DFT results

compound	symmetry	case	functional	remark	result
gaseous YI2(OH)	-	name: hydroxodiiodoyttrium	r2SCAN-D4//ωB97X-D3(BJ)	not checked against measurements	vertical ionization potential 8.88 eV; adiabatic ionization energy (rearranged cation) 8.55 eV; AEA 1.36 eV
H interstitial defect in amorphous InGaZnO4, cooling rate = 270 K/ps	-	q = -1, hydroxyl site: O coordinated by Ga (1.92 Å), Ga (2.12 Å), Zn (2.28 Å), next O 1.64 Å away from H	r2SCAN	a learned potential made the glass; this method's wavenumbers just missed their lab check	O-H stretching frequency in the harmonic approximation 2788 cm⁻¹; d_O-H 1.014 Å; net Bader charge of H 0.63 e
interstitial H in amorphous In-Ga-Zn oxide (In:Ga:Zn = 1:3:6)	-	mean over sites	DD-PBE0	a learned potential made the glass; not checked against measurements; in r2SCAN it would probably ionise first at some sites	minimum single-hop migration barrier of H among metal sites, q = -1 0.79 eV
wurtzite CdS	P63mc	Ru on Cd's site	DD-RSH-CAM	less sure for a partly filled d or f shell; a charge may not be stable	transition level ε(+2/+1) measured from the VBM 0.87 eV; transition level ε(+2/+1) measured down from the CBM 1.94 eV; transition level ε(+1/0) measured from the VBM 0.89 eV; transition level ε(+1/0) measured down from the CBM 1.92 eV
O vacancy near the amorphous La2O3/amorphous SiO2 interface	-	1.8 Å into the amorphous La2O3 from interface 1, total charge +2, reaction: H in the O vacancy + H on a nearby anion → the vacancy + H2	HSE06 + transition-state theory with a kT/h prefactor	one path at one site in one model; an end point may not be fully relaxed; may include a change elsewhere in the stack; not checked against measurements	lg(kf/s⁻¹), ZPE-corrected, at 125 °C 5.4; lg(kf/s⁻¹), ZPE-corrected, at 400 °C 8.7
CH2CHCHCO adsorbed on Ru(0001)	-	-	rev-vdW-DF2	-	ΔZPE of adsorption 0.03 eV; net Bader charge of the adsorbate -0.76 e; Δφ on adsorption at 1.02 nm² per adsorbate -0.40 eV; upper end of the adsorbate's harmonic vibrational spectrum 3081 cm⁻¹
Zr(NEtMe)4 adsorbed on α-cristobalite SiO2(101) with 4.9 single silanols per nm²	-	coverage 0.61 per nm², reacted: ZrC12H34N4 (with H2 from the surface, on O)	HSE06-D3//r2SCAN+rVV10	the same calculation in r2SCAN+rVV10 missed its lab check; other products may be lower	ΔE_ads, reactive, from the gas phase (exothermic < 0) -2.91 eV
dissociation of adsorbed Al(CH3)2BrCl into Al(CH3)2Br* and Cl* on Al-terminated Al3Ti(110)	-	-	harmonic transition-state theory on rev-vdW-DF2	this method missed its lab check on barriers; the path may rise further; only an estimate, as no saddle converged; further bonds break past the saddle	log10 k_fwd (s⁻¹) at 200 °C 6.7; log10 k_fwd (s⁻¹) at 300 °C 7.7; log10 k_fwd (s⁻¹) at 400 °C 8.5
e + OsS2 → S + OsS+ + 2e (dissociative ionization, gas phase)	-	-	B2GP-PLYP-D3(BJ)//ωB97X-D3(BJ)	not checked against measurements; a ground state's spin is unsure	thermodynamic energy threshold E_thr at 0 K 13.52 eV
CF3COOH adsorbed on 4H-SiC(0001), with one OH on each top Si atom	-	coverage 1.02 per nm², intact	r2SCAN+rVV10	an idealized termination	net Bader charge of the adsorbate -0.04 e; vacuum level shift ΔE_vac due to adsorption 0.61 eV
gas-phase reaction ZrCl3(OtBu) → ZrCl2(OtBu) + Cl	-	-	PBE0-D3(BJ)	-	d(Zr-Cl) to the leaving ligand in the reactant 2.347 Å; summed Wiberg-Mayer bond order to the departing ligand 0.97; relaxed bond stiffness (inverse compliance) of the bond being cleaved 227 N/m; Q_Bader(L), L = leaving ligand, reactant geometry -0.64 e; vertical electronic dissociation energy (unrelaxed fragments) 516 kJ/mol
a-InGaZnO (In:Ga:Zn = 3:1:1)	-	In atom (bonded to 6 O; 2.73 Å from the defect) at interstitial H (charge +1; as a hydroxyl; nearest metals In at 2.6 Å, In at 2.7 Å, Zn at 2.9 Å, In at 2.9 Å and In at 3.1 Å)	r2SCAN	such values missed their lab check, which had only other elements; a learned potential made the glass	indium-115 quadrupolar coupling C_Q -235 MHz; asymmetry parameter of the nuclear quadrupole interaction 0.38